Simulation summary

Crystal; Space group; System; Theory; Remark; net spin moment [μ_B/atom]
TaMn2S6; C2/m; sheet, 1 layer; DFT-HSE06; doubtful: the k-mesh, or the interpolation on it, may be too coarse; 0.75